First-principles data

orthorhombic beryllium silicon nitride (space group Pna21, #33), (001) biaxial strain, ε = -0.8% by PET-OMat-S (machine-learned potential) -> E_strain 2.039 meV atom⁻¹, average in-plane stress (tensile positive) -4.865 GPa
CaFe2O4-type strontium indate, (010) biaxial strain, ε = -3% by DFT (PBEsol) (remark: doubtful: two programs disagree under PBEsol) -> E_strain 19.14 meV atom⁻¹
K2TlTaSe4 (space group I-42m), -2.4% biaxial strain in the (001) plane by r²SCAN+D3(BJ)+SOC -> E_strain 5.564 meV atom⁻¹, average in-plane stress (tensile positive) -1.262 GPa
trigonal CSiSn (space group P-3m1, #164), [1-100] axis strained uniaxially by -1.5% by HSE06 hybrid DFT -> E_strain 2.636 meV atom⁻¹, uniaxial stress σ (positive in tension) -3.189 GPa
orthorhombic F2LaS2Sb (space group Pmn21, #31), (001) biaxial strain, ε = +1.5% by PET-OMAD-S (machine-learned potential) -> E_strain 4.108 meV atom⁻¹, average in-plane stress (tensile positive) 1.633 GPa
monoclinic AsIn4PSb2 (space group Cm, #8), strained +1.2% in shear between [010] and [100] by vdW-DF3-opt2 -> E_strain 0.245 meV atom⁻¹, shear stress 0.211 GPa
orthorhombic copper germanium selenide, (010) biaxial strain, ε∥ = +1%, ε⊥ = 0 by HSE06 hybrid DFT -> E_strain 1.997 meV atom⁻¹, average in-plane stress (tensile positive) 1.418 GPa
2H-tungsten diselenide, strained +3% in shear between [11-20] and [0001] by PET-OMAD-S+D3(BJ) (machine-learned potential) -> E_strain 1.427 meV atom⁻¹, shear stress 0.775 GPa
triclinic AuLa3S6 (space group P-1, #2), (001) biaxial strain, ε = -1.2% by r²SCAN+SOC -> E_strain 2.408 meV atom⁻¹, average in-plane stress (tensile positive) -1.247 GPa
monoclinic MgPb2Se4Sn (space group P2/m, #10), [010] axis strained uniaxially by +2.25% by DFT-LDA -> E_strain 2.367 meV atom⁻¹, uniaxial stress σ (positive in tension) 1.249 GPa
tetragonal AlGaGe2Ta8 (space group P422, #89), (001) biaxial strain, ε = +1.2% by DFT (PBEsol) (remark: doubtful) -> E_strain 5.531 meV atom⁻¹
WZ indium phosphide, (11-20) biaxial strain, ε = -2.4% by WC -> E_strain 11.50 meV atom⁻¹, average in-plane stress (tensile positive) -2.996 GPa